Computed values

compound; symmetry; case; theory; remark; result
CrNi3; P6_3/mmc; -; MACE-MPA-0 (machine-learned potential); not the ground state; "elastic constant C44 79.73 GPa; VRH Poisson's ratio 0.279; polycrystalline longitudinal elastic wave velocity v_l 6.210 km s⁻¹; speed of sound (shear waves, polycrystal) 3.440 km s⁻¹; Debye temperature from elastic wave velocities 510.4 K"
Ca4MgSe5; R-3m; -; PBEsol; -; directional harmonic mean hole mass ⟨1/m_h*⟩⁻¹ 0.416 m_e
rhombohedral perovskite potassium metaniobate; -; +0.75% shear strain between [11-20] and [1-100]; optPBE-vdW; doubtful; directional harmonic mean hole mass ⟨1/m_h*⟩⁻¹ 1.725 m_e
MgGa2O4; Pnma; -; r²SCAN; -; atomic volume 9 A^3/atom